DFT results

Al on Si's site near the interface of SiO2 on the polar faces of 4H-SiC, 5.9 Å into the 4H-SiC from interface 1, the Si face, (0001), of 4H-SiC against SiO2; HISS (remark: one site in one model; shallow levels aren't counted); stable charge state at the VBM of 4H-SiC 0.00 e; thermodynamically stable charge state with the Fermi level at the 4H-SiC CBM -1 e